Calculated properties

| formula | symmetry | case | functional | remark | net unpaired spin inside the atomic Voronoi polyhedron [electrons] |
|---|---|---|---|---|---|
| monoclinic HfO<sub>2</sub> | P2<sub>1</sub>/c | complex formed by Zr replacing Hf and an O interstitial (Zr<sub>Hf</sub>–O<sub>i</sub>), charge +1, spin 1/2, about C1 symmetry, nucleus: Hf with 8 O at 2.04 to 2.78 Å, 2.78 Å from the atom with the most spin | DD-PBE0 on HSE06 geometries | this charge is never the stable one | -0.003 |
| zinc-blende GaAs | F-43m | interstitial Ir, charge +2, spin 1/2, about Cs symmetry, nucleus: Ga with 1 Ir at 2.43 Å, 3 As at 2.66 to 2.74 Å and 3 Ga at 2.67 to 2.70 Å, part of the defect, 2.43 Å from the atom with the most spin | DD-PBE0 on HSE06 geometries | - | 0.003 |